First-principles data

According to PET-OMat-S (machine-learned potential), As substituting for Cr in L12 CrPt3 [Pm-3m] (1 in 8) has a substitution energy of 0.93 eV.

At the r2SCAN meta-GGA level, the (11-20) surface of Mo2CSi [P-6m2] (8.9 Å film) shows an average nearest-neighbour interatomic distance of 2.206 Å, a slab thickness between the outermost nuclei of 7.530 Å and a smallest interatomic separation of 1.977 Å.

At the r2SCAN meta-GGA level, orthorhombic Sc4P2SbAsO16 [Immm, no. 71] shows a hole eff. mass (directional harmonic avg.) of 1.969 m_0 and an excess enthalpy over a mechanical mixture of Cmmm Sc2PSbO8 and Cmmm Sc2PAsO8 of 3.743 meV atom⁻¹.

At the r2SCAN meta-GGA level, tetragonal MoPd4 [I4/m, no. 87] shows an average DOS within approximately ±0.4 eV of the Fermi level of 0.743 states/eV per atom.